Q: What does r2SCAN+rVV10 give for the removal of one surface atom as GeH4(g) on 9.8 H atoms nm⁻² on initially bare Si0.5Ge0.5(100) with p(2×2) buckled dimers (cell area 1.23 nm²) (remark: not checked against measurements; a rebuilt layer, which a real surface needn't reach; an upper bound; one random arrangement of the alloy)?
A: The lowest removal energy found among the sites, with any ligands supplied by the surface is 3.59 eV.

Task: estimate the RPBE//r2SCAN+rVV10 result for the removal of one surface atom as CI4(g) on 4H-SiC(0001), with one H on each top Si atom, after replacing 9.2 H per nm² by I (0.98 nm² cell) (remark: not checked against measurements; a rebuilt layer, which a real surface needn't reach; an upper bound; on the hexagonally stacked one of this polytype's two terraces).
Answer: lowest removal energy found among the sites, with any ligands supplied by the surface 4.58 eV

Q: What does rev-vdW-DF2//r2SCAN+rVV10 give for the removal of one surface atom as AuCl2(g) on Au(111) + 10.3 Cl/nm² (adsorbed on the bare surface) (cell area 0.87 nm²) (remark: not checked against measurements; a rebuilt layer, which a real surface needn't reach; an upper bound)?
A: The lowest removal energy found among the sites, with any ligands supplied by the surface is 1.57 eV.

Task: estimate the rev-vdW-DF2//r2SCAN+rVV10 result for the removal of one surface atom as GeH2(g) on Ge(100)-(2×1) slab with one H per dimer atom, after 1.6 HCl molecules per nm² are adsorbed (cell area 1.28 nm²) (remark: not checked against measurements; a rebuilt layer, which a real surface needn't reach; an upper bound).
Answer: lowest removal energy found among the sites, with any ligands supplied by the surface 3.28 eV

Task: estimate the RPBE//r2SCAN+rVV10 result for the removal of one surface atom as W(g) on initially bare W(110), after adsorbing 7.1 Br per nm² (0.85 nm² cell) (remark: not checked against measurements; an upper bound).
Answer: lowest removal energy found among the sites, with any ligands supplied by the surface 8.43 eV

Q: What does r2SCAN+rVV10 give for the removal of one surface atom as SiBr4(g) on fully dehydroxylated, siloxane-bridged α-quartz SiO2(0001) following uptake of 7.0 HBr/nm² on the clean surface (cell area 1.44 nm²) (remark: not checked against measurements; a rebuilt layer, which a real surface needn't reach; an upper bound)?
A: The lowest removal energy found among the sites, with any ligands supplied by the surface is 6.07 eV.

Task: estimate the HSE06//r2SCAN+rVV10 result for the removal of one surface atom as GaF3(g) on GaN(0001), with three F for every four top Ga atoms, after replacing 3.8 N per nm² by 3 F each (1.05 nm² cell) (remark: not checked against measurements; a rebuilt layer, which a real surface needn't reach; an upper bound; the polar slab has an unscreened field).
Answer: lowest removal energy found among the sites, with any ligands supplied by the surface 2.20 eV

Task: estimate the RPBE//r2SCAN+rVV10 result for the removal of one surface atom as TiF4(g) on bare TiO2-terminated tetragonal SrTiO3(001) after adsorption of 14.9 HF per nm² (cell area 1.21 nm²) (remark: not checked against measurements; a rebuilt layer, which a real surface needn't reach; an upper bound).
Answer: lowest removal energy found among the sites, with any ligands supplied by the surface 1.94 eV